DFT results

[HSE06] ferroelectric orthorhombic hafnium oxide, Sc–Si complex (Sc_Hf–Si_Hf) (remark: the host may rearrange around Sc_Hf–Si_Hf(+2); the host may rearrange around Sc_Hf(+1)): E_b (Sc_Hf⁺ + Si_Hf⁺ ⇌ (Sc_Hf–Si_Hf)²⁺, > 0 is attractive) = 0.24 eV